Task: estimate the r2SCAN meta-GGA result for SnGaZr$_4$C$_2$ (P-6m2).
Answer: lattice constant a 3.356 Å, lattice constant c 14.38 Å, density 6.836 g/cm³, mean distance to the nearest neighbour 2.491 Å and shortest distance between two atoms 2.307 Å

Task: estimate the r2SCAN+D3(BJ) result for Ti substituting for Zr in 1T-ZrTe2 (P-3m1) (25% Ti).
Answer: lattice constant a 3.936 Å, lattice constant c 6.673 Å, mean distance from the doped site to its 6 nearest neighbours 2.807 Å and change in volume per atom -2.808 %